RPBE gives a single adsorbed antimony atom on the uncovered (100) facet of c-TaN in its distorted geometry (remark: the same calculation in r2SCAN+rVV10 missed its lab check on barriers; the saddle is unconfirmed; a soft, vacancy-free slab, unlike the real crystal) an E<sub>a</sub> for hopping along the fast-diffusion direction of 0.275 eV.